Computed values

* amorphous In-Ga oxide (In:Ga = 1:5), Ga atom (bonded to 4 O; to 5 O without the defect; 3.53 Å from the defect) at an O vacancy (charge +2; the missing O was bonded to 4 Ga; nearest metals Ga at 2.2 Å, Ga at 2.2 Å, Ga at 2.5 Å, Ga at 2.7 Å and Ga at 3.5 Å): DFT (r2SCAN) (remark: such values missed their lab check; a learned potential made the glass; the sign means little, as η is near 1) quadrupole coupling C_Q of ⁷¹Ga -14.5 MHz, field-gradient asymmetry η 0.98